DFT results

* tetragonal Ge7OsSi8S32 (P-4, tetragonal): r²SCANh calculated band gap with spin-orbit coupling 1.59 eV, density 2.90 g/cm³, energy above competing phases 69 meV/atom
* triclinic Ag15Ge2P15N32 (P1, triclinic): r²SCANh calculated band gap with spin-orbit coupling 2.56 eV, density 6.24 g/cm³, energy above competing phases 142 meV/atom
* monoclinic Pr11Bi2V6O48As5 (C2, monoclinic): HSE (remark: 4f levels left out) calculated band gap with spin-orbit coupling 3.48 eV
* ZnGa14GeN16 (P-4m2): r²SCANh calculated band gap with spin-orbit coupling 1.62 eV, density 6.13 g/cm³, energy above competing phases 45 meV/atom
* orthorhombic Ga8SbAs7 (Pmm2, orthorhombic): HSE calculated band gap with spin-orbit coupling 0.79 eV
* TlBa4InTa2O12 (P4/m): HSE calculated band gap with spin-orbit coupling 3.85 eV
* (NH4)8(ClO4)(IO4)7 (P-4): HSE06+D3 calculated band gap with spin-orbit coupling 4.19 eV, density 2.98 g/cm³, energy above competing phases 352 meV/atom
* trigonal MoW3Al2Tl2O16 (P3m1, trigonal): HSE calculated band gap with spin-orbit coupling 5.13 eV
* cubic Cd6Mg24CuTlS32 (P-43m, cubic): r²SCANh calculated band gap with spin-orbit coupling 1.26 eV, density 2.87 g/cm³, energy above competing phases 38 meV/atom
* rhombohedral Rb8HBr4F3 (R-3m, rhombohedral): HSE calculated band gap with spin-orbit coupling 4.70 eV
* triclinic InCd7P16 (P1, triclinic): r²SCANh calculated band gap with spin-orbit coupling 0.78 eV
* CuMg31Ti7NbN32 (P1): r²SCANh calculated band gap with spin-orbit coupling 1.66 eV, energy above competing phases 60 meV/atom
* triclinic AgBa18N6F17 (P1, triclinic): r²SCANh calculated band gap with spin-orbit coupling 1.88 eV, density 5.12 g/cm³, energy above competing phases 63 meV/atom
* triclinic VGaSi7O18 (P1, triclinic): HSE calculated band gap with spin-orbit coupling 4.81 eV
* PtSb32O47 (P1): r²SCANh calculated band gap with spin-orbit coupling 2.28 eV, density 5.81 g/cm³, energy above competing phases 42 meV/atom
* Ca24Sn4O31S (P4mm): r²SCANh calculated band gap with spin-orbit coupling 4.17 eV, density 3.74 g/cm³, energy above competing phases 34 meV/atom
* orthorhombic SnMg23Te18S6 (Amm2, orthorhombic): HSEsol calculated band gap with spin-orbit coupling 1.23 eV, density 3.62 g/cm³, energy above competing phases 68 meV/atom
* tetragonal Sn7Ti8CuF48 (P4/mmm, tetragonal): HSE calculated band gap with spin-orbit coupling 1.26 eV
* triclinic Nb4Zr4AgLi11Te8O48 (P1, triclinic): r²SCANh calculated band gap with spin-orbit coupling 2.90 eV
* monoclinic Ga15In16Si2P31 (Pm, monoclinic): r²SCANh calculated band gap with spin-orbit coupling 1.42 eV, density 4.45 g/cm³, energy above competing phases 42 meV/atom
* monoclinic W8Sr24PN31 (Cm, monoclinic): r²SCANh calculated band gap with spin-orbit coupling 3.01 eV, density 5.32 g/cm³, energy above competing phases 60 meV/atom
* Dy7InI8Cl16 (P2): HSE (remark: 4f levels left out) calculated band gap with spin-orbit coupling 3.37 eV
* triclinic Sn14Ti4PtPdO40 (P-1, triclinic): r²SCANh calculated band gap with spin-orbit coupling 2.04 eV, density 6.73 g/cm³, energy above competing phases 25 meV/atom
* trigonal Y6Cs3Sb2AsTe6 (P-31m, trigonal): HSE calculated band gap with spin-orbit coupling 0.55 eV
* monoclinic In17CuSb6S36 (Pm, monoclinic): HSEsol calculated band gap with spin-orbit coupling 0.79 eV, density 4.75 g/cm³, energy above competing phases 65 meV/atom
* K3LiNb4O12 (P4mm): HSE calculated band gap with spin-orbit coupling 3.10 eV
* triclinic Hf4As8O27 (P1, triclinic): HSE calculated band gap with spin-orbit coupling 4.32 eV
* triclinic Sn6RhAuBi4Y4O28 (P1, triclinic): r²SCANh calculated band gap with spin-orbit coupling 1.13 eV, density 7.68 g/cm³
* PdHf15O32 (P1): HSE calculated band gap with spin-orbit coupling 3.28 eV
* PbMg3Cd4Zn8Se16 (P-4m2): HSEsol calculated band gap with spin-orbit coupling 1.00 eV, density 5.18 g/cm³, energy above competing phases 58 meV/atom
* trigonal IrGa8In9Cu18O36 (P-3m1, trigonal): r²SCANh calculated band gap with spin-orbit coupling 1.53 eV, density 6.60 g/cm³, energy above competing phases 60 meV/atom
* trigonal Bi3Ca2SbO12 (P312, trigonal): HSEsol calculated band gap with spin-orbit coupling 3.23 eV, density 6.74 g/cm³, energy above competing phases 43 meV/atom